Simulation summary

compound  case  functional  remark  result
transition state for N diffusion into Si/Ti-terminated TiSi(210)  axes b < c < a, the most weakly bound atom of an adsorbed layer of 5.1 N atoms/nm² (5 per cell), with the others left on the surface, between its most stable site up to 2.15 Å deep and that 2.15 to 4.3 Å deep  rev-vdW-DF2  -  signed vertical distance of N above the clean slab's top atoms -3.19 Å; distance from the nitrogen atom to its nearest silicon neighbor 1.72 Å; distance from the nitrogen atom to its nearest titanium neighbor 1.87 Å; nearest-neighbor N–N distance between this atom and the rest of the layer 4.01 Å; q_Bader(N) -1.79 e
N/Ti(0001) penetration TS  1.9 N atoms per nm², between the lowest-energy surface and subsurface (depth ≤ 2.15 Å) sites  rev-vdW-DF2  magnetic, but relaxed without spin  signed vertical distance of N above the clean slab's top atoms -0.39 Å; distance from the nitrogen atom to its nearest titanium neighbor 1.98 Å; q_Bader(N) -1.70 e